Relaxed structures from a DFT study of interstitial W in ScAl7N8 (Cm)

They can include metastable forms and reference structures, such as a clean host or a free molecule. Learned potentials proposed many of the starting structures, and made any amorphous part.

A periodic cell (Al28N32Sc4W, charge -4, net moment 2 μB), relaxed in HSE06:
65
Lattice="-5.0116 6.3218 5.4805 5.0116 6.3218 -5.4805 -5.0257 6.3218 -5.484" pbc="T T T"
Al 0.009 11.101 -8.161
N -0.716 9.621 -7.291
Al -2.481 12.715 -7.281
N -0.534 12.734 -7.307
Al -2.561 9.575 -7.23
N -3.261 16.217 -5.716
N -3.087 12.455 -5.555
N 2.267 9.455 -5.508
Sc 0.126 9.757 -5.453
Sc -5.002 6.327 -5.433
N 1.946 6.325 -5.423
N -2.954 6.392 -5.418
Al 0.005 6.365 -5.436
N -3.19 9.447 -5.44
Al 2.557 7.908 -4.563
Al -2.449 7.966 -4.556
Al -1.335 13.019 -4.641
N -0.565 7.93 -4.534
N -5.604 7.978 -4.472
Al -2.8 10.975 -4.458
N -5.547 11 -4.436
N -5.648 14.486 -4.378
W -3.101 14.497 -4.423
N -5.692 17.382 -4.435
N -0.96 11.18 -4.337
Al 0.071 4.791 -2.778
Al 0.051 7.983 -2.78
N 1.936 7.96 -2.762
N 1.941 4.796 -2.717
N -3.076 4.866 -2.705
Al -5.004 7.977 -2.719
N -3.08 7.986 -2.741
Al -0.056 11.129 -2.725
Al -5.069 11.085 -2.644
N -3.208 11.078 -2.606
Al -5.187 14.331 -2.58
N -3.366 14.283 -2.321
N -0.471 6.389 -2.058
Al -2.294 6.425 -1.998
Al -2.416 3.182 -1.939
N -0.481 3.197 -1.863
N -5.694 9.507 -1.897
Al -7.573 9.555 -1.896
N -0.645 12.699 -1.874
Al -2.541 9.532 -1.751
N -0.626 9.525 -1.823
Al -7.516 12.656 -1.775
N -5.652 12.652 -1.768
Al -2.573 12.71 -1.838
Al -4.277 6.044 -0.285
N -2.421 6.44 -0.149
Al -0.091 3.173 0.033
Sc -0.152 6.467 0.026
N -3.063 9.542 0.031
Al -0.092 9.603 0.026
Sc -5.393 9.256 0.138
Al -2.422 4.75 0.843
N -4.633 7.428 0.935
Al -2.651 7.968 0.972
Al -7.488 11.079 0.964
Al -2.541 11.062 0.956
N -5.597 11.166 0.96
N -3.135 4.83 2.654
Al -4.908 7.886 2.758
N -3.003 7.954 2.913

A periodic cell (Al28N32Sc4W, charge -1, net moment 1 μB), relaxed in HSE06 with forces of up to 0.22 eV/Å left:
65
Lattice="-5.0116 6.3218 5.4805 5.0116 6.3218 -5.4805 -5.0257 6.3218 -5.484" pbc="T T T"
Al 0.023 11.106 -8.208
N -0.68 9.626 -7.348
Al -2.468 12.694 -7.331
N -0.528 12.723 -7.333
Al -2.504 9.622 -7.239
N -3.156 12.53 -5.645
N -3.22 16.021 -5.615
N -3.02 6.37 -5.456
N 2.14 9.502 -5.462
Sc 0.042 9.669 -5.486
Al 0.008 6.349 -5.429
N 1.958 6.348 -5.447
Al -5.013 9.521 -5.423
N -3.096 9.503 -5.434
Al -2.471 7.942 -4.556
N -0.587 7.898 -4.544
Al 2.54 7.937 -4.547
N -5.609 8.002 -4.509
Al -2.707 11.105 -4.535
N -5.669 17.389 -4.493
N -5.552 10.981 -4.428
N -0.771 11.319 -4.432
W -3.142 14.288 -4.402
N -5.699 14.459 -4.447
Al -1.169 13.084 -3.977
N -3.068 4.766 -2.773
Al 0.054 4.823 -2.767
N 1.932 4.794 -2.753
Al 0.029 7.951 -2.785
N 1.926 7.952 -2.756
Al -5.002 7.968 -2.745
N -3.094 7.952 -2.749
Al -5.024 11.06 -2.659
N -3.146 11.072 -2.671
Al 0.002 11.088 -2.717
Al -5.269 14.312 -2.628
N -3.37 14.366 -2.429
Al -2.4 6.359 -1.979
N -0.567 6.389 -2.042
N -0.682 12.782 -2.049
Al -7.568 9.532 -1.881
N -5.686 9.49 -1.892
N -0.609 9.534 -1.856
Al -2.424 3.231 -1.815
N -0.482 3.229 -1.815
Al -2.53 9.513 -1.801
Al -7.463 12.642 -1.764
N -5.597 12.631 -1.768
Al -2.68 12.718 -1.832
Al -4.554 6.088 -0.219
N -2.643 6.291 -0.113
Sc -0.209 6.406 0.003
N -3.058 9.541 -0.014
Al -0.115 9.582 -0.003
Sc -0.062 12.678 -0.034
Sc -5.265 9.307 0.109
Al -2.38 4.721 0.927
Al -2.667 7.945 0.947
Al -7.502 11.112 0.909
Al -2.529 11.059 0.926
N -4.619 7.557 1.041
N -5.614 11.145 0.959
N -3.117 4.82 2.702
Al -4.7 8.034 2.893
N -2.871 7.966 2.943

A periodic cell (Al28N32Sc4W, charge +1, net moment 1 μB), relaxed in DD-RSH-CAM:
65
Lattice="-5.0116 6.3218 5.4805 5.0116 6.3218 -5.4805 -5.0257 6.3218 -5.484" pbc="T T T"
Al -0.108 11.233 -8.125
N -0.565 9.482 -7.504
Al -2.511 9.482 -7.329
Al -2.483 12.694 -7.285
N -0.577 12.743 -7.247
N -2.927 6.323 -5.48
N 1.96 6.361 -5.481
Al -4.988 9.482 -5.457
N -3.019 9.482 -5.482
Sc 0.008 9.482 -5.51
N 2.062 9.482 -5.479
N -2.927 12.641 -5.48
Sc -4.999 12.716 -5.46
Sc -4.999 18.892 -5.46
Al 0.049 6.348 -5.432
Al -2.462 7.889 -4.568
Al -2.462 11.075 -4.568
Al -2.304 14.125 -4.562
N -0.586 7.834 -4.517
Al 2.559 7.928 -4.541
N -5.598 7.963 -4.536
N -5.598 11 -4.536
N -0.586 11.129 -4.517
N -5.77 14.269 -4.43
N -5.77 17.338 -4.43
W -4.167 15.804 -3.932
Al -5 7.929 -2.781
N -3.116 7.877 -2.779
Al -5 11.035 -2.781
N -3.116 11.087 -2.779
N -3.085 4.753 -2.736
Al 0.037 4.781 -2.664
N 1.932 4.773 -2.657
Al 0.001 7.899 -2.749
N 1.919 7.916 -2.722
Al 0.001 11.065 -2.749
N -3.086 14.211 -2.736
Al -5.12 14.052 -2.645
N -5.571 9.482 -1.999
Al -2.602 9.482 -1.982
N -0.63 6.353 -1.9
N -0.688 9.482 -1.935
N -0.63 12.611 -1.9
Al -2.417 3.16 -1.794
N -0.526 3.16 -1.816
Al -2.507 6.334 -1.845
Al -7.468 9.482 -1.841
N -5.589 12.542 -1.767
Al -7.494 12.591 -1.804
Al -2.507 12.63 -1.845
Al -0.889 9.482 -0.103
Al -4.963 6.294 0.049
N -3.051 6.281 -0.001
N -7.481 9.482 0.042
Sc -5.165 9.482 -0.003
N -2.875 9.482 -0.034
Al -2.453 4.714 0.939
Al -7.316 11.16 0.919
N -5.447 7.758 1.043
Al -2.626 7.83 0.997
Al -2.626 11.133 0.997
N -5.447 11.206 1.043
N -3.093 4.726 2.759
Al -4.974 7.861 2.817
N -3.08 7.869 2.823

A periodic cell (Al28N32Sc4W), relaxed in DD-RSH-CAM with forces of up to 0.21 eV/Å left:
65
Lattice="-5.0116 6.3218 5.4805 5.0116 6.3218 -5.4805 -5.0257 6.3218 -5.484" pbc="T T T"
Al -0.093 11.217 -8.121
N -0.57 9.482 -7.485
Al -2.516 9.482 -7.323
Al -2.478 12.686 -7.287
N -0.573 12.738 -7.252
N -2.894 6.33 -5.482
N 1.946 6.359 -5.481
Al -4.992 9.482 -5.458
N -3.023 9.482 -5.474
Sc 0.02 9.482 -5.503
N 2.074 9.482 -5.479
N -2.894 12.634 -5.482
Al 0.039 6.345 -5.432
Sc -4.97 12.798 -5.438
Sc -4.97 18.809 -5.438
N -5.586 7.938 -4.555
Al -2.459 7.89 -4.568
Al 2.571 7.916 -4.55
N -5.586 11.026 -4.555
Al -2.458 11.074 -4.568
Al -2.309 14.14 -4.566
N -0.582 7.835 -4.521
N -0.582 11.129 -4.521
N -5.834 14.267 -4.384
N -5.834 17.34 -4.384
W -4.191 15.804 -3.984
Al -5.001 7.919 -2.795
N -3.123 7.867 -2.785
Al -0.001 7.905 -2.753
Al -5.001 11.045 -2.795
N -3.123 11.097 -2.785
Al -0.001 11.059 -2.753
N -3.077 4.754 -2.726
N 1.924 7.916 -2.724
N -3.077 14.21 -2.726
Al 0.024 4.789 -2.643
N 1.909 4.77 -2.641
Al -5.105 14.068 -2.641
N -5.556 9.482 -2.027
Al -2.628 9.482 -1.986
N -0.738 9.482 -1.999
N -0.628 6.371 -1.881
N -0.628 12.592 -1.881
Al -2.425 3.16 -1.812
N -0.536 3.16 -1.812
Al -2.505 6.335 -1.837
Al -7.458 9.482 -1.835
N -5.584 12.547 -1.771
Al -7.489 12.6 -1.807
Al -2.505 12.629 -1.837
N -2.888 9.482 -0.05
Al -0.835 9.482 -0.146
Al -4.972 6.297 0.049
N -3.066 6.283 0
N -7.376 9.482 0.03
Sc -5.188 9.482 -0.005
Al -2.441 4.725 0.93
Al -7.32 11.145 0.914
Al -2.653 7.847 1.002
Al -2.653 11.116 1.002
N -5.438 7.752 1.059
N -5.438 11.212 1.059
N -3.088 4.726 2.756
Al -4.987 7.853 2.837
N -3.102 7.872 2.84

A periodic cell (Al28N32Sc4W, charge -1, net moment 1 μB), relaxed in DD-RSH-CAM with forces of up to 0.53 eV/Å left:
65
Lattice="-5.0116 6.3218 5.4805 5.0116 6.3218 -5.4805 -5.0257 6.3218 -5.484" pbc="T T T"
Al 0.023 11.105 -8.21
N -0.665 9.622 -7.349
Al -2.46 12.697 -7.267
N -0.519 12.717 -7.322
Al -2.49 9.615 -7.237
N -3.23 12.493 -5.577
N -3.224 16.043 -5.593
N -3.014 6.374 -5.453
N 2.131 9.474 -5.476
Sc 0.042 9.677 -5.48
Al 0.001 6.348 -5.427
N 1.953 6.351 -5.43
Al -5.021 9.524 -5.419
N -3.094 9.496 -5.43
Al -2.468 7.941 -4.551
N -0.585 7.907 -4.543
Al 2.542 7.931 -4.527
N -5.61 7.999 -4.505
Al -2.684 11.071 -4.528
W -3.122 14.29 -4.542
N -5.678 17.399 -4.488
N -5.578 10.974 -4.427
N -0.777 11.346 -4.439
N -5.673 14.447 -4.449
Al -1.164 13.143 -4.036
N -3.071 4.75 -2.773
Al 0.053 4.82 -2.765
Al 0.025 7.956 -2.781
N 1.935 4.804 -2.723
N 1.922 7.947 -2.727
Al -5.006 7.967 -2.741
N -3.097 7.958 -2.745
Al -5.031 11.063 -2.665
N -3.146 11.103 -2.68
Al -0.008 11.111 -2.727
Al -5.218 14.323 -2.64
N -3.35 14.302 -2.496
N -0.581 6.39 -2.06
N -0.693 12.795 -2.061
Al -2.409 6.351 -1.985
Al -7.557 9.534 -1.87
N -5.68 9.496 -1.901
N -0.612 9.553 -1.86
Al -2.429 3.18 -1.841
N -0.483 3.221 -1.818
Al -2.533 9.527 -1.795
Al -7.451 12.648 -1.764
N -5.592 12.637 -1.772
Al -2.658 12.717 -1.794
Al -4.536 6.096 -0.212
N -2.639 6.287 -0.118
Sc -0.264 6.405 -0.02
N -3.044 9.549 -0.008
Al -0.133 9.595 0.004
Sc -0.058 12.682 -0.036
Sc -5.312 9.28 0.108
Al -2.397 4.703 0.918
Al -2.664 7.954 0.949
Al -7.49 11.125 0.919
Al -2.535 11.064 0.946
N -5.609 11.142 0.96
N -4.582 7.562 1.052
N -3.124 4.815 2.708
Al -4.687 8.031 2.893
N -2.866 7.97 2.955

A periodic cell (Al28N32Sc4W, charge -2), relaxed in DD-RSH-CAM:
65
Lattice="-5.0116 6.3218 5.4805 5.0116 6.3218 -5.4805 -5.0257 6.3218 -5.484" pbc="T T T"
Al 0.021 11.099 -8.21
N -0.692 9.626 -7.357
Al -2.462 12.692 -7.307
N -0.521 12.721 -7.345
Al -2.557 15.85 -7.347
Al -2.51 9.62 -7.237
N -3.202 12.44 -5.67
N -3.22 16.06 -5.603
N 1.967 6.347 -5.453
Sc 0.044 9.666 -5.499
Al 0.019 6.345 -5.437
N -3.015 6.379 -5.447
Al -5.005 9.529 -5.413
N -3.088 9.499 -5.42
N 2.139 9.508 -5.446
Al -2.466 7.944 -4.55
N -0.582 7.898 -4.545
Al 2.54 7.937 -4.547
N -5.61 8.005 -4.51
Al -2.697 11.109 -4.52
W -3.143 14.286 -4.474
N -5.673 17.387 -4.494
N -5.559 10.98 -4.419
N -0.757 11.326 -4.438
N -5.706 14.453 -4.44
Al -1.182 13.12 -4.041
N -3.068 4.766 -2.769
Al 0.057 4.826 -2.77
N 1.932 4.793 -2.761
N 1.923 7.95 -2.752
Al 0.029 7.951 -2.782
Al -5.005 7.972 -2.745
N -3.094 7.951 -2.744
Al -5.022 11.061 -2.656
N -3.148 11.065 -2.661
Al 0 11.104 -2.722
Al -5.211 14.323 -2.641
N -3.367 14.378 -2.387
N -0.578 6.391 -2.052
Al -2.403 6.354 -1.972
N -0.669 12.778 -2.044
N -5.691 9.492 -1.902
N -0.607 9.539 -1.858
Al -2.662 12.743 -1.868
Al -2.425 3.216 -1.811
N -0.478 3.233 -1.807
Al -2.533 9.515 -1.788
N -5.598 12.636 -1.772
Al -7.458 12.654 -1.759
Al -4.549 6.093 -0.22
N -2.646 6.282 -0.113
Sc -0.2 6.411 -0.002
N -3.056 9.532 -0.011
Al -0.109 9.574 0.006
Sc -0.06 12.676 -0.032
Sc -5.347 9.265 0.117
Al -2.376 4.722 0.936
Al -7.495 11.129 0.918
Al -2.534 11.051 0.919
N -4.593 7.551 1.049
Al -2.671 7.948 0.955
N -5.613 11.148 0.959
N -3.116 4.822 2.71
Al -4.714 8.024 2.888
N -2.891 7.97 2.962

A periodic cell (Al28N32Sc4W, charge -3, net moment 3 μB), relaxed in DD-RSH-CAM with forces of up to 0.12 eV/Å left:
65
Lattice="-5.0116 6.3218 5.4805 5.0116 6.3218 -5.4805 -5.0257 6.3218 -5.484" pbc="T T T"
Al 0.004 11.083 -8.193
Al -2.569 9.573 -7.256
N -0.74 9.609 -7.341
Al -2.471 12.696 -7.299
N -0.529 12.714 -7.309
N -3.295 16.197 -5.718
N -3.059 12.474 -5.57
N 2.193 9.519 -5.457
Sc 0.094 9.643 -5.517
Sc -5.02 6.329 -5.445
N 1.954 6.332 -5.433
N -2.965 6.38 -5.419
Al 0.014 6.355 -5.445
Al -5.035 9.497 -5.436
N -3.118 9.456 -5.428
Al 2.552 7.927 -4.561
Al -2.45 7.933 -4.541
N -0.567 7.913 -4.535
N -5.606 7.999 -4.481
Al -2.695 11.007 -4.501
N -0.782 11.289 -4.463
Al -1.36 13.127 -4.549
N -5.706 17.38 -4.452
N -5.503 10.988 -4.433
N -5.668 14.455 -4.429
W -3.142 14.544 -4.348
Al 0.049 4.809 -2.763
N 1.934 7.948 -2.754
Al 0.044 7.969 -2.777
N 1.917 4.797 -2.729
N -3.091 4.859 -2.701
Al -5.003 7.97 -2.721
N -3.084 7.968 -2.728
N -3.143 11.075 -2.659
Al -0.021 11.138 -2.74
Al -5.02 11.075 -2.65
Al -5.211 14.316 -2.608
N -3.406 14.322 -2.238
N -0.52 6.4 -2.017
Al -2.423 3.207 -1.907
Al -2.35 6.396 -1.949
Al -7.573 9.546 -1.885
N -5.684 9.508 -1.899
N -0.623 9.538 -1.871
Al -2.567 12.736 -1.866
N -0.632 12.697 -1.901
N -0.481 3.208 -1.825
Al -2.526 9.527 -1.775
N -5.642 12.632 -1.778
Al -7.506 12.65 -1.765
Al -4.441 6.04 -0.237
N -2.573 6.304 -0.093
Sc -0.112 6.434 0.029
N -3.047 9.533 0.009
Al -0.127 9.61 0
Sc -5.334 9.309 0.123
Al -2.327 4.723 0.93
N -4.654 7.489 0.944
Al -2.547 11.065 0.946
Al -2.689 7.939 0.964
Al -7.505 11.063 0.968
N -5.605 11.174 0.97
N -3.118 4.827 2.658
Al -4.892 7.909 2.787
N -2.998 7.945 2.911

A periodic cell (Al28N32Sc4W, charge -4, net moment 2 μB), relaxed in DD-RSH-CAM with forces of up to 0.11 eV/Å left:
65
Lattice="-5.0116 6.3218 5.4805 5.0116 6.3218 -5.4805 -5.0257 6.3218 -5.484" pbc="T T T"
Al 0.007 11.106 -8.155
N -0.719 9.62 -7.294
Al -2.486 12.713 -7.283
N -0.542 12.74 -7.311
Al -2.564 9.574 -7.235
N -3.286 16.223 -5.721
N -3.09 12.443 -5.561
N 2.252 9.454 -5.503
Sc 0.117 9.765 -5.454
Sc -4.998 6.326 -5.428
N 1.945 6.322 -5.421
N -2.948 6.389 -5.418
Al 0.003 6.366 -5.435
N -3.183 9.444 -5.438
Al -1.335 13.018 -4.651
Al 2.557 7.91 -4.565
Al -2.446 7.961 -4.558
N -0.564 7.934 -4.538
N -5.604 7.984 -4.475
Al -2.792 10.974 -4.458
N -5.553 10.996 -4.439
N -5.619 14.479 -4.383
W -3.086 14.523 -4.402
N -5.695 17.382 -4.428
N -0.965 11.182 -4.326
Al 0.068 4.792 -2.78
Al 0.049 7.982 -2.786
N 1.931 7.959 -2.762
N 1.934 4.795 -2.721
N -3.078 4.873 -2.703
Al -5.009 7.98 -2.723
N -3.082 7.986 -2.743
Al -0.054 11.129 -2.722
Al -5.075 11.084 -2.647
N -3.214 11.073 -2.608
Al -5.181 14.333 -2.577
N -3.365 14.278 -2.307
N -0.473 6.391 -2.059
Al -2.293 6.427 -1.999
Al -2.417 3.183 -1.936
N -0.483 3.2 -1.857
N -5.696 9.509 -1.895
Al -7.578 9.551 -1.889
N -0.641 12.693 -1.869
Al -2.538 9.53 -1.755
N -0.629 9.523 -1.825
Al -7.516 12.659 -1.776
N -5.653 12.653 -1.769
Al -2.57 12.706 -1.837
Al -4.271 6.053 -0.287
N -2.421 6.441 -0.147
Al -0.079 3.173 0.034
Sc -0.153 6.454 0.022
N -3.046 9.539 0.032
Al -0.104 9.612 0.026
Sc -5.362 9.264 0.131
Al -2.424 4.743 0.848
N -4.63 7.428 0.927
Al -2.65 7.964 0.971
Al -7.488 11.067 0.966
Al -2.538 11.065 0.959
N -5.595 11.164 0.956
N -3.134 4.829 2.656
Al -4.918 7.882 2.753
N -3.005 7.955 2.906

A periodic cell (Al28N32Sc4W, charge +2), relaxed in DD-RSH-CAM:
65
Lattice="-5.0116 6.3218 5.4805 5.0116 6.3218 -5.4805 -5.0257 6.3218 -5.484" pbc="T T T"
Al -0.127 11.236 -8.125
N -0.55 9.482 -7.512
Al -2.509 9.482 -7.33
Al -2.487 12.696 -7.282
N -0.577 12.741 -7.245
N -2.949 6.324 -5.48
N 1.976 6.362 -5.481
Al -4.981 9.482 -5.451
N -3.013 9.482 -5.486
Sc 0.002 9.482 -5.505
N 2.055 9.482 -5.474
N -2.949 12.64 -5.48
Sc -5.018 12.686 -5.47
Sc -5.018 18.921 -5.47
Al 0.059 6.35 -5.433
N -2.585 15.804 -5.378
Al -2.465 7.89 -4.569
Al -2.465 11.074 -4.569
Al -2.292 14.096 -4.563
N -0.588 7.828 -4.517
Al 2.555 7.937 -4.528
N -5.604 7.973 -4.523
N -5.604 10.991 -4.523
N -0.588 11.136 -4.517
N -5.726 14.304 -4.452
N -5.726 17.304 -4.452
W -4.155 15.804 -3.929
N -3.093 4.728 -2.758
Al -5.009 7.935 -2.769
N -3.122 7.877 -2.778
Al -5.009 11.029 -2.769
N -3.122 11.087 -2.778
N -3.093 14.235 -2.758
Al 0.047 4.775 -2.674
N 1.95 4.773 -2.67
Al 0 7.893 -2.75
N 1.915 7.917 -2.709
Al 0 11.071 -2.75
Al -5.138 14.049 -2.645
N -5.594 9.482 -1.962
Al -2.594 9.482 -2.001
Al -2.511 6.331 -1.852
N -0.636 6.339 -1.912
N -0.677 9.482 -1.929
Al -2.511 12.632 -1.852
N -0.636 12.624 -1.912
Al -2.399 3.16 -1.769
N -0.513 3.16 -1.815
Al -7.485 9.482 -1.823
N -5.589 12.545 -1.764
Al -7.498 12.589 -1.802
Al -0.917 9.482 -0.117
Al -4.952 6.292 0.048
N -3.035 6.279 -0.001
Sc -5.097 9.482 0.001
N -2.865 9.482 -0.037
Al -7.303 11.189 0.918
Al -2.456 4.705 0.952
N -5.448 7.768 1.029
Al -2.607 7.824 0.992
Al -2.607 11.14 0.992
N -5.448 11.195 1.029
N -3.097 4.725 2.771
Al -4.964 7.867 2.807
N -3.062 7.869 2.811

A periodic cell (Al28N32Sc4W, charge +3, net moment 1 μB), relaxed in DD-RSH-CAM:
65
Lattice="-5.0116 6.3218 5.4805 5.0116 6.3218 -5.4805 -5.0257 6.3218 -5.484" pbc="T T T"
Al -0.141 11.245 -8.1
N -0.542 9.482 -7.518
Al -2.507 9.482 -7.326
Al -2.49 12.701 -7.278
N -0.58 12.749 -7.232
N -2.962 6.321 -5.476
N 1.992 6.358 -5.481
N -3.013 9.482 -5.488
Sc -0.006 9.482 -5.494
N 2.048 9.482 -5.48
N -2.962 12.643 -5.476
Sc -5.031 12.671 -5.474
Sc -5.031 18.937 -5.474
Al 0.072 6.347 -5.43
Al -4.983 9.482 -5.448
N -2.672 15.804 -5.343
Al -2.471 7.892 -4.571
Al -2.471 11.072 -4.571
N -0.591 7.818 -4.521
Al 2.553 7.942 -4.526
N -5.608 7.977 -4.516
N -5.608 10.987 -4.516
N -0.591 11.146 -4.521
Al -2.259 14.056 -4.547
N -5.683 14.331 -4.442
N -5.683 17.276 -4.442
W -4.145 15.804 -3.99
N -3.129 4.709 -2.784
Al -5.017 7.94 -2.763
N -3.129 7.876 -2.779
Al -0.004 7.886 -2.754
Al -5.017 11.024 -2.763
N -3.129 11.088 -2.779
Al -0.004 11.078 -2.754
N -3.129 14.254 -2.784
Al 0.06 4.768 -2.673
N 1.966 4.774 -2.672
N 1.909 7.916 -2.706
Al -5.153 14.041 -2.62
Al -2.589 9.482 -2.022
Al -2.517 6.337 -1.853
N -0.644 6.327 -1.921
N -5.614 9.482 -1.939
N -0.678 9.482 -1.941
Al -2.517 12.627 -1.853
N -0.644 12.637 -1.921
Al -2.398 3.16 -1.769
N -0.514 3.16 -1.816
Al -7.5 9.482 -1.838
N -5.591 12.537 -1.752
Al -7.502 12.585 -1.797
Al -0.93 9.482 -0.141
N -3.02 6.284 0
Sc -5.035 9.482 -0.005
N -2.847 9.482 -0.038
Al -4.939 6.295 0.05
Al -7.27 11.229 0.934
Al -2.458 4.7 0.955
N -5.437 7.783 1.024
Al -2.593 7.824 0.997
Al -2.593 11.139 0.997
N -5.437 11.181 1.024
N -3.103 4.726 2.775
Al -4.951 7.874 2.808
N -3.046 7.868 2.808

A periodic cell (Al28N32Sc4W, charge -1, net moment 3 μB), relaxed in DD-RSH-CAM:
65
Lattice="-5.0116 6.3218 5.4805 5.0116 6.3218 -5.4805 -5.0257 6.3218 -5.484" pbc="T T T"
Al 0.021 11.103 -8.206
N -0.685 9.622 -7.351
Al -2.56 15.854 -7.359
Al -2.473 12.692 -7.329
N -0.531 12.724 -7.338
Al -2.505 9.619 -7.241
N -3.164 12.526 -5.647
N -3.228 16.026 -5.619
N -3.016 6.372 -5.456
N 2.137 9.503 -5.461
Sc 0.041 9.669 -5.488
N 1.96 6.349 -5.446
Al 0.007 6.351 -5.431
Al -5.01 9.523 -5.418
N -3.093 9.507 -5.431
Al -2.471 7.943 -4.555
N -0.588 7.9 -4.546
Al 2.541 7.94 -4.546
N -5.61 8.004 -4.51
Al -2.702 11.11 -4.535
N -5.695 14.451 -4.451
N -5.67 17.387 -4.492
N -5.556 10.983 -4.43
N -0.765 11.318 -4.426
W -3.136 14.289 -4.39
Al -1.155 13.076 -3.968
N -3.069 4.764 -2.777
Al 0.051 4.825 -2.769
N 1.929 4.792 -2.754
Al 0.026 7.948 -2.787
N 1.922 7.951 -2.757
Al -5.006 7.969 -2.746
N -3.097 7.953 -2.748
Al -5.028 11.059 -2.661
N -3.15 11.073 -2.672
Al 0.007 11.083 -2.713
Al -5.263 14.314 -2.632
N -3.37 14.363 -2.421
Al -2.404 6.357 -1.981
N -0.574 6.389 -2.044
N -0.673 12.777 -2.048
N -5.69 9.49 -1.893
N -0.612 9.532 -1.855
Al -2.423 3.229 -1.814
N -0.479 3.232 -1.81
Al -2.53 9.515 -1.803
Al -7.461 12.645 -1.764
N -5.598 12.633 -1.771
Al -2.678 12.718 -1.831
Al -4.552 6.096 -0.223
N -2.644 6.29 -0.115
Sc -0.211 6.402 -0.003
N -3.052 9.539 -0.013
Al -0.116 9.582 0
Sc -0.058 12.678 -0.031
Sc -5.253 9.314 0.108
Al -2.381 4.72 0.926
Al -2.668 7.942 0.947
Al -7.501 11.11 0.905
Al -2.527 11.059 0.928
N -4.619 7.557 1.04
N -5.614 11.149 0.958
N -3.114 4.82 2.702
Al -4.702 8.035 2.892
N -2.877 7.967 2.942

A periodic cell (Al28N32Sc4W, charge -4), relaxed in DD-RSH-CAM with forces of up to 0.12 eV/Å left:
65
Lattice="-5.0116 6.3218 5.4805 5.0116 6.3218 -5.4805 -5.0257 6.3218 -5.484" pbc="T T T"
Sc -0.022 12.65 -10.92
Al 0.011 11.092 -8.166
N -0.519 12.744 -7.358
N -0.738 9.632 -7.28
Al -2.463 12.694 -7.337
Al -2.573 9.583 -7.237
N -3.181 16.18 -5.652
N -3.022 12.425 -5.635
N 1.964 6.337 -5.458
N 2.239 9.482 -5.466
N -2.978 6.413 -5.431
Al 0.025 6.364 -5.433
N -3.182 9.456 -5.439
Sc 0.087 9.772 -5.437
Al 2.555 7.918 -4.565
Al -2.447 7.974 -4.557
Al -1.347 12.987 -4.61
N -0.562 7.918 -4.529
N -5.608 7.997 -4.488
Al -2.811 10.998 -4.454
N -5.664 17.349 -4.457
N -5.533 11.01 -4.437
N -0.968 11.162 -4.299
W -3.159 14.383 -4.324
N -5.718 14.494 -4.327
N -3.05 4.82 -2.754
Al 0.078 4.798 -2.784
N 1.94 4.785 -2.764
Al 0.059 7.969 -2.768
N 1.941 7.962 -2.767
Al -4.997 7.989 -2.742
N -3.072 7.969 -2.745
Al -0.063 11.123 -2.7
N -3.211 11.043 -2.597
Al -5.062 11.09 -2.645
Al -5.235 14.33 -2.562
N -3.397 14.397 -2.325
N -0.471 6.38 -2.055
Al -2.287 6.404 -2
N -0.489 3.205 -1.858
N -5.704 9.502 -1.905
Al -7.583 9.556 -1.882
Al -2.588 12.739 -1.929
N -0.648 12.705 -1.88
Al -2.405 3.236 -1.83
N -0.607 9.511 -1.806
Al -7.521 12.668 -1.775
Al -2.529 9.515 -1.746
N -5.658 12.649 -1.747
Al -4.286 6.069 -0.306
N -2.436 6.43 -0.154
Al -0.064 3.187 0.04
Sc -0.1 6.507 0.042
N -3.091 9.528 0.02
Al -0.03 9.53 0.031
Sc -5.401 9.255 0.122
Al -2.403 4.771 0.866
N -4.658 7.431 0.93
Al -2.521 11.045 0.917
Al -7.472 11.153 0.921
Al -2.656 7.968 0.972
N -5.598 11.16 0.959
N -3.137 4.834 2.672
Al -4.911 7.884 2.762
N -3.024 7.957 2.918
